First-principles data

[PBEsol] InGa2Al3As6 (P3m1), on the lattice of InGa2Al3P6: lowest optical-branch frequency at the BZ center (negative for an imaginary mode) = 23.08 cm-1
[LDA] ZrNi2Ag3 (P6/mmm): mean density of states in a window of roughly ±0.2 eV centred on E_F = 0.659 states/eV per atom
[revPBE0] AgBiO2 (C2/m): calculated bandgap energy = 3.5 eV
[r2SCAN+rVV10] Nb5Ru (P4/mmm) (remark: doubtful: it includes the strain energy of another functional's geometry): E_form = -0.1 eV per atom
[PBEsol] Ge4S2SeTe (Cm), at 2 GPa: lowest optical-branch frequency at the BZ center (negative for an imaginary mode) = 58.32 cm-1
[M06-2X] MgCdHgTe3 (Cm): calculated bandgap energy = 3.6 eV
[r2SCAN] zinc oxide (I4/m): lowest optical-branch frequency at the BZ center (negative for an imaginary mode) = 71.18 cm-1, mean electronic dielectric constant ε_∞ = 3.697, n_∞ (orientational average) = 1.923; vs experiment: ZnO (wurtzite, P63mc): electronic permittivity = 3.74; ZnO (zincite, P63mc): refractive index = 2.013 (at 589 nm)
[SevenNet-0 (machine-learned potential)] Tl2PbI2Cl2 (Cm): elastic Debye temperature θ_D = 64.76 K
[r2SCAN] CsK4F5 (C2/m): mass per unit volume = 3.124 g/cc, mean nearest-neighbor separation = 2.640 angstrom, a-axis length = 12.79 angstrom, cell length b = 3.861 angstrom, lattice parameter c = 9.495 angstrom, conventional-cell β = 119.4 °
[LDA] V2Co3Ni (Cmmm), at 10 GPa: mean density of states in a window of roughly ±0.2 eV centred on E_F = 1.110 states/eV per atom
[BEEF-vdW] Ba3PCl3 (Pm-3m): E_form = -2.2 eV per atom
[PET-MAD-S 1.6+D3(BJ) (machine-learned potential)] CdBiSbF8 (Cm): Voigt–Reuss–Hill shear modulus = 18.74 GPa, isotropic Young's modulus in the Voigt–Reuss–Hill (VRH) scheme = 48.88 GPa, Poisson's ratio from the Hill-averaged bulk and shear moduli = 0.304
[LDA] Rb2Sc2F4Br3Cl (I4mm): enthalpy of mixing ΔH_mix from the P4/mmm end members RbScF2Cl2 and RbScF2Br2 = 2.420 meV per atom
[PBEsol] MgCdZnSe3 (Cm) (remark: without LO-TO splitting): highest-frequency Γ mode without LO–TO splitting = 285 cm-1
[PET-OMat-S (machine-learned potential)] BeCd4S2Se3 (R3m): elastic tensor component C11 = 11.32 GPa, elastic tensor component C12 = 94.89 GPa, elastic tensor component C13 = 37.12 GPa, elastic tensor component C33 = 100.7 GPa, elastic tensor component C44 = 13.96 GPa
[rVV10] Sn2Ge2SeS2Te (Pm): E_form = -0.3 eV per atom
[HSE06] Zn2HfO4 (C2/m), +1% biaxial strain in the (010) plane: maximum first-shell Zn–neighbour separation r_max = 2.066 angstrom, strain along the (010) plane normal = -0.670 %
[SevenNet-l3i5 (machine-learned potential)] NiTiAl2 (P3m1): elastic tensor component C44 = 35.89 GPa, Poisson's ratio from the Hill-averaged bulk and shear moduli = 0.438, speed of sound (longitudinal, polycrystalline) = 5.434 km/s, v_t (polycrystal) = 1.800 km/s, elastic Debye temperature θ_D = 248.6 K
[mTASK] PdAgC4N4 (Cmcm): calculated bandgap energy = 0.0 eV
[optB88-vdW] Ti2CuGe (P4/mmm), +0.5% biaxial strain in the (001) plane (remark: without LO-TO splitting): highest-frequency Γ mode without LO–TO splitting = 298 cm-1
[PBEsol] silicon carbide (P4_2/mnm), -2% uniaxial strain along [100]: strain energy = 4.082 meV per atom, applied uniaxial stress (σ > 0 for tension) = -5.926 GPa
[PBEsol] molybdenum trichloride (R-3c): highest spin moment of any atom = 1.760 Bohr magnetons
[AM05] WNi3 (R-3m): net magnetization = 0.4 μB/atom
[HSEsol] MgZnGa (P6_3/mmc): volume = 17 Å³ per atom